| formula | system | functional | mean Bader charge before modification of surface Hf bonded to 1 F of the added atoms [e] | mean net atomic charge (Bader) after modification, surface Hf with 1 added F neighbors [e] | average initial length of the Hf–O back bonds left unbroken by the modification, for surface Hf atoms that bond to 1 added F [Å] | mean Hf–O back-bond length after modification, intact back bonds of surface Hf bonded to 1 added F [Å] |
|---|---|---|---|---|---|---|
| hydroxylated m-HfO2(-111) with singly coordinated and bridging OH at 2.3 and 2.3 per nm² respectively, after HF adsorption of 0.8 per nm² | surface area of 1.31 nm² per cell | r2SCAN+rVV10 | 2.72 | 2.78 | 2.113 | 2.180 |